Simulation summary

Formula  Theory  Remark  Result
a-Ge₂₈Se₃₉S₃₃ (at.%)  r²SCAN with HSE06's shift  a learned potential made the glass  optical constant n at 1550 nm 2.223
amorphous Sb11Te59Se30  r²SCAN+rVV10  a learned potential made the glass; this method failed its lab check; its conductivities tend to be low  AF thermal conductivity at 600 K 0.149 W/mK
a-Si₀.₅₉Ta₀.₄₁O₁.₆N₀.₄  DFT (r2SCAN)  a learned potential made the glass  formation energy per atom -2.468 eV/atom
a-Si₀.₅₈Mg₀.₃₄Ca₀.₀₈O₁.₀₇N₀.₃₄  r²SCAN+rVV10  a learned potential made the glass; this method failed its lab check; its conductivities tend to be low  AF thermal conductivity at 600 K 1.27 W/mK